Simulation summary

| crystal | space group | method | remark | result |
|---|---|---|---|---|
| ordered PbGe3.5Si0.5 | No. 44 | DFT (r2SCAN) | - | energy of formation 0.2 eV per atom |
| Ni2PdSe4 (nickel palladium selenide) | No. 65 | hybrid DFT (HSE06) | - | volume 18 Å³ per atom |
| BiSbSe6Sn3 | No. 149 | r2SCAN+rVV10 | doubtful: the cell and its end members may not have kept one structure | energy of mixing from Sn3Sb2Se6 and Sn3Bi2Se6 in the P-31m structure 0.898 meV/atom |
| Ag3Cu2In intermetallic | No. 187 | PET-OMat-S (machine-learned potential) | - | lowest optical phonon at the zone centre (negative if imaginary) 43.45 cm⁻¹ |